{"compound": "monoclinic HfO₂ (hafnium oxide)", "space_group": "C2/m, no. 12", "system": "on the lattice of TiO2", "expt.": "unstrained HfO2 (phase not stated): smallest direct gap 5.9 eV", "method": "DFT (LDA)", "calculated smallest direct gap [eV]": 4.467}
{"compound": "rhombohedral InAl₅P₆ (indium aluminum phosphide)", "space_group": "R3, no. 146", "system": "on the lattice of InGa5P6", "method": "revM11", "calculated smallest direct gap [eV]": 7.457}